Task: estimate the ωB97M-V//ωB97X-D3(BJ) result for the gas-phase dissociation Hf(SiMe3)Cl3⁺ → Hf(SiMe3)Cl2⁺ (rearranged) + Cl (remark: not checked against measurements).
Answer: dissociation energy (T = 0 K) 3.62 eV

Task: estimate the r2SCAN+rVV10 result for Sn-doped orthorhombic Pbcn Hf0.5Zr0.5O2 with 37.5% of cation sites doped (cell and ions relaxed to zero stress, single Sn12Hf10Zr10O64 SQS cell).
Answer: effective coordination number of tin 5.9, mean interatomic distance from Sn to its bonded neighbors 2.068 angstrom, effective coordination number of hafnium 5.8, mean interatomic distance from Hf to its bonded neighbors 2.078 angstrom, effective coordination number of zirconium 5.8 and mean interatomic distance from Zr to its bonded neighbors 2.094 angstrom

Task: estimate the DFT (r2SCAN) result for an O atom (bonded to 2 In and 1 Ga; 4.00 Å from the defect) at an O vacancy (charge +2; the missing O was bonded to 2 In, 1 Ga and 1 Zn; nearest metals Zn at 2.0 Å, In at 2.3 Å, In at 2.4 Å, Ga at 2.5 Å and Ga at 2.7 Å) in amorphous phase of In-Ga-Zn-O with 4:2:3 cation stoichiometry (remark: such values missed their lab check; a learned potential made the glass).
Answer: ¹⁷O quadrupole coupling constant (C_Q) 6.45 MHz and electric-field-gradient (EFG) asymmetry η 0.50

Q: What does RPBE//r2SCAN+rVV10 give for the reaction Sn* + 4 F* + 4 Sn(acac)2(g) → Sn vacancy + Sn(acac)4(g) + 4 SnF(acac)(g) at a top Sn atom (originally bonded to 5 O and 1 F) on fluorinated rutile SnO2(110), with 9.3 F per nm² (1.29 nm² cell) (remark: r2SCAN+rVV10 missed its lab check on which materials etch; sensitive to the slab's thickness)?
A: The ΔE_rxn per atom removed (overall reaction) is 2.55 eV.

Q: What does harmonic transition-state theory on optB88-vdW//rev-vdW-DF2 give for the reaction Ir(EtCp)(chd)* → Ir(cyclo[C(CHCH3)CHCHCHCH])(chd)* + H* on Ir(111) precovered with 1.2 (EtCp) per nm² (1.61 nm² cell, chd: 1,3-cyclohexadiene) (remark: the same calculation in rev-vdW-DF2 missed its lab check on clean surfaces' barriers; any barrier to entering the layer is left out; may be too fast, as any rise to the separated fragments isn't counted)?
A: The log10(sr) at 300 °C, with sr the reactive sticking coefficient without blocking by the layer is -1.2.

Q: What does optB88-vdW//rev-vdW-DF2 give for SiH-covered Co/Si-terminated CoSi2(110) (1.21 nm² surface supercell) (remark: not checked against measurements; at best metastable in rev-vdW-DF2)?
A: The E_f per adsorbate at 12.4 nm⁻² (average, referenced to SiH4(g) and H2(g)) is -0.38 eV, the E_f per adsorbate at 13.2 nm⁻² (average, referenced to SiH4(g) and H2(g)) is -0.28 eV and the E_f per adsorbate at 14.0 nm⁻² (average, referenced to SiH4(g) and H2(g)) is -0.21 eV.

Q: What does HISS give for Os incorporated on the Si sublattice (OsSi) in beta-Si3N4 (spin magnetic moments of 2 and 1 μB in charge states +2 and +1, respectively) (remark: the spin is unsure; such values missed their lab check)?
A: The ΔE_rel at q = +2, initial geometry q = +1 is 0.59 eV, the S (q = +2, from the q = +1 geometry) is 7.2, the effective phonon energy ħΩ in charge state +2, along the +2/+1 configuration coordinate is 69 meV, the ΔE_rel at q = +1, initial geometry q = +2 is 0.62 eV, the S (q = +1, from the q = +2 geometry) is 7.4 and the effective phonon energy ħΩ in charge state +1, along the +2/+1 configuration coordinate is 71 meV.

Q: What does HSE06 on r2SCAN geometries give for a Zn atom (bonded to 4 O; 3.57 Å from the defect) at an O vacancy holding one H (charge +1; as H on metal; the missing O was bonded to 2 Ga and 1 Zn; nearest metals Ga at 1.9 Å, Zn at 1.9 Å, Ga at 2.4 Å, Ga at 3.7 Å and Zn at 3.9 Å) in amorphous In-Ga-Zn oxide (In:Ga:Zn = 1:3:2) (remark: such values missed their lab check; a learned potential made the glass)?
A: The zinc-67 quadrupolar coupling C_Q is -15.5 MHz.

Q: What does DFT (PBEsol) give for Be-doped rock-salt MgO (4 Be replacing Mg in 16 formula units) (lowest arrangement found, stress-free, space group Pmn21, pseudocubic axes a ≤ b ≤ c, single domain at 0 K and fixed strain) (remark: the same calculation in r2SCAN+rVV10 missed its lab check; r2SCAN+rVV10 misses the rise in permittivity seen in real (Be,Mg)O films)?
A: The avg. static dielectric constant κ is 9.01, the static dielectric tensor component εaa is 8.96, the static dielectric constant along b is 8.96 and the static dielectric constant along c is 9.10.

Task: estimate the collision-limit rate theory on r2SCAN-D4//ωB97X-D3(BJ) result for the gas-phase reaction ZnCl2 + H2O2 → Zn(OOH)Cl + HCl (remark: the same calculation in ωB97M-V missed its lab check on rates; no saddle was found, and the real rate may be far lower).
Answer: decadic logarithm of an upper limit on the reaction rate constant in cm³ per molecule per second at 100 °C in the high-pressure limit -20.5, decadic logarithm of an upper limit on the reaction rate constant in cm³ per molecule per second at 200 °C in the high-pressure limit -17.9, decadic logarithm of an upper limit on the reaction rate constant in cm³ per molecule per second at 300 °C in the high-pressure limit -16.3 and decadic logarithm of an upper limit on the reaction rate constant in cm³ per molecule per second at 400 °C in the high-pressure limit -15.1

Task: estimate the RPBE//rev-vdW-DF2 result for the surface reaction CH3CHCH3* → CH3CCH3* + H* on the Al-terminated γ-TiAl(110) surface (remark: not checked against measurements).
Answer: reaction energy with each species adsorbed separately 0.41 eV

Task: estimate the HSE06 on r2SCAN geometries result for InGaZnO4 (R3m) with Zr on 25% of the In sites (3.1×10²¹ cm⁻³) (crystal with Ga and Zn in separate layers, periodic array of neutral dopants, at the undoped r2SCAN lattice, no spin-orbit coupling) (remark: not checked against measurements).
Answer: rigid-band Fermi level above the CBM of the pristine host at the same electron density 2.006 eV and g(EF) of the undoped host in the rigid-band model at equal electron concentration 3.2e+21 per eV per cm³

Q: What does RPBE//rev-vdW-DF2 give for an adlayer of RuCp on Ru(10-11) (1.59 nm² cell) (remark: not checked against measurements; a forced packing, past saturation)?
A: The mean energy of formation per adsorbate from Ru(s), CH4(g) and H2(g) at 5.0 per nm² is 7.23 eV.

Q: What does RPBE at r2SCAN's lattice give for the C–As complex (C(i)–As(Si)) in diamond cubic Si [Fd-3m] (C1 geometry, q = +1)?
A: The mean bond length d_C–Si from the defect C to its 2 nearest Si atoms (64-atom host supercell, 1×1×1 k-mesh) is 1.772 angstrom.

Task: estimate the RPBE//rev-vdW-DF2 result for the reaction Me-amd* + CH3CH2OH* → HMe-amd* + CH3CH2O* on Cu(111) (HMe-amd: N,N'-dimethylacetamidine, Me-amd: N,N'-dimethylacetamidinate) (remark: not checked against measurements).
Answer: reaction energy with each species adsorbed separately -0.06 eV

Q: What does B2GP-PLYP-D3(BJ)//ωB97X-D3(BJ) give for the gas-phase dissociative electron attachment e⁻ + Si(OtBu) → Si⁻ + OtBu (remark: not checked against measurements)?
A: The thermodynamic energy threshold E_thr at 0 K is 3.39 eV.

Q: What does ωB97X-D3(BJ) give for gaseous Co(MeCp)⁺ (quartet, cation of: (methylcyclopentadienyl)cobalt)?
A: The zero point energy (ZPE) is 3.051 eV.

Q: What does RPBE ΔSCF on r2SCAN+rVV10 geometries give for a Ta atom (bonded to 5 Cl, and to 3 Rh of the surface) of intact adsorbed TaCl5 on bare (111)-oriented rhodium surface (1.01 nm⁻² coverage) (remark: not checked against measurements; less sure for a transition metal in a compound)?
A: The Ta 4f7/2 binding energy shift relative to Ta bonded to 5 Cl in gas-phase TaCl5, with the work function of the adsorbate-free surface added is -4.22 eV.

Task: estimate the RPBE//rev-vdW-DF2 result for the reaction cyclo[CH2CH2CH2CH2CH2CH]* → cyclo[CH2CH2CH2CH2CHCH]* + H* on Co(0001).
Answer: transition-state energy relative to the adsorbed reactant 0.41 eV

Q: What does B2GP-PLYP-D3(BJ)//ωB97X-D3(BJ) give for gaseous Cr(CO)3 (name: tricarbonylchromium) (remark: this method's mean absolute error is over its lab check's limit; a ground state's spin is unsure)?
A: The adiabatic ionisation potential (AIP) is 5.77 eV.

Task: estimate the DFT-LDA result for the SnS2 (top)/H-MoTe2 (bottom) bilayer with antiparallel alignment and AbA AcB stacking (stacking listed bottom to top, anions in uppercase, layers strained to a common in-plane lattice constant) (remark: not checked against measurements).
Answer: energy measured from that of the AbA BaC registry 97.70 meV per unit cell, d_int (distance between the layers' facing atomic planes) 3.864 angstrom and change in electrostatic potential from the bottom vacuum to the top vacuum -118.0 mV

Q: What does HSE06 on r2SCAN geometries give for a Ga atom (bonded to 5 O; to 6 O without the defect; 2.36 Å from the defect) at an O vacancy (charge 0; the missing O was bonded to 2 In and 2 Ga; nearest metals In at 1.6 Å, Ga at 2.0 Å, Ga at 2.4 Å, In at 2.6 Å and Zn at 2.9 Å) in amorphous InGaZnO4 (remark: such values missed their lab check; a learned potential made the glass)?
A: The gallium-71 quadrupolar coupling C_Q is 14.7 MHz.

Q: What does DFT-LDA give for B-doped layered hexagonal AlN (8.33% of cation sites, layers held flat) (in-plane lattice fixed to that of wurtzite (0001) at 0% biaxial strain, one Al44B4N48 special quasirandom structure) (remark: not checked against measurements)?
A: The unit-cell dimension a is 3.046 angstrom and the lattice constant c is 4.505 angstrom.

Q: What does transition-state theory on RPBE//r2SCAN+rVV10 give for the reaction Zn(CH3)2(g) → ZnCH3* + CH3* (dissociative adsorption; ZnCH3 goes to the As atom and CH3 to the Ga atom) at two top atoms that surface each other across a trough (bare Ga and bare As) on clean GaAs(110) surface (surface cell area 1.35 nm²) (remark: r2SCAN+rVV10 missed its lab check on barriers)?
A: The lg(r/s⁻¹) per free surface site, gas → TS, 1 Torr, 400 °C is -1.3, the lg(r/s⁻¹) per free surface site, gas → TS, 1 Torr, 550 °C is -0.7 and the lg(r/s⁻¹) per free surface site, gas → TS, 1 Torr, 700 °C is -0.2.

Task: estimate the PBE0-D3(BJ)//ωB97X-D3(BJ) result for gaseous ReS (name: rhenium monosulfide) (remark: not checked against measurements; a ground state's spin is unsure).
Answer: first vertical ionization energy 8.07 eV and adiabatic ionisation potential (AIP) 8.02 eV

Q: What does ωB97X-D3(BJ) give for gaseous NbOBr⁻ (quartet, anion of: bromooxoniobium)?
A: The stockholder (Hirshfeld) charge on Nb is -0.01 e, the stockholder (Hirshfeld) charge on O is -0.54 e, the stockholder (Hirshfeld) charge on Br is -0.45 e, the Hirshfeld spin population on the Nb atom is 2.94, the Hirshfeld spin population on the O atom is -0.01 and the Hirshfeld spin population on the Br atom is 0.07.

Task: estimate the DFT (PBEsol) result for the step running along the [1-10] direction on the (110) facet of cubic AlRu [Pm-3m] ((2 2 -1) vicinal model, 6.0 Å terrace width, non-reconstructed one-layer step, energetically preferred edge termination in PBEsol halfway between the chemical potential limits, 7-coordinate Al as its lowest-coordinated atom, aluminum surplus of 0.5 atoms per edge repeat referenced to crystal and terraces) (remark: the same calculation in r2SCAN+rVV10 missed its lab check).
Answer: step energy per repeat unit at the midpoint of the pure-element chemical potential limits 190 meV, step energy per unit length at chemical potentials midway between the pure-element limits 45.1 meV/Å, formation energy per step period at the chemical potential of elemental ruthenium 497 meV and formation energy per step period at the chemical potential of elemental aluminum -117 meV

Q: What does HISS give for an O vacancy in amorphous In-Zn oxide (In:Zn = 1:5) (150-atom sample no. 6) (remark: a learned potential made the glass; not checked against measurements)?
A: The long-range diffusion barrier relative to the most stable site, q = +2 is 1.35 eV.

Q: What does DFT (PBEsol) give for Be/Ta co-substituted anatase TiO2 with 1 Be and 2 Ta on the Ti sublattice per 16 f.u. (lowest-energy configuration found, zero stress, space group P1) (remark: not checked against measurements)?
A: The calculated band gap is 2.16 eV.

Task: estimate the optB88-vdW on rev-vdW-DF2 geometries result for an ordered monolayer of the carboxylic acid C5H10O2 (R-COOH → RCOO* + ½ H2, R = butyl) on clean TiN(100) surface (3.74 molecules/nm², 1 per cell) (remark: this kind of calculation missed its lab check; such changes were mostly too negative; noisy by about 0.05 eV).
Answer: overlayer-induced change in work function ΔW 0.20 eV

Task: estimate the optB86b-vdW result for a bilayer of α-In2Se3-type In2S3 (fourfold side down) in AbBcA CbBaC stacking (stacking notation starts at the bottom, capitals mark anions) (remark: not checked against measurements; rough, as the gap is nearly or fully closed; a layer's own planes slip at some shifts, so it may keep its form only by symmetry).
Answer: E_VBM − E_vac (top side) -7.157 eV and conduction band minimum relative to the top vacuum level -7.143 eV

Q: What does r2SCAN ΔSCF give for an In atom (neighbours O at 2.07, 2.11, 2.11 and 2.16 Å; nearest metal Zn at 3.16 Å; 2.31 Å from the defect) at an O vacancy (charge +2; the missing O was bonded to 3 In and 1 Ga; nearest metals Ga at 2.2 Å, In at 2.3 Å, In at 2.4 Å, In at 2.5 Å and Zn at 3.2 Å) in amorphous phase of In-Ga-Zn-O with 3:1:2 cation stoichiometry (remark: not checked against measurements; a learned potential made the glass; without the cell's charged background, about 0.2 eV higher per unit of positive charge)?
A: The ΔBE(In 3d) relative to the In mean in the defect-free film is 0.68 eV.